DFT results

DFT-PBE run on Ta3Nb3C4N2 (Pm) (remark: doubtful: the cell and its end members may not have kept one structure) finished: energy of mixing from TaNbN2 and TaNbC2 in the Pm structure = -18.14 meV/atom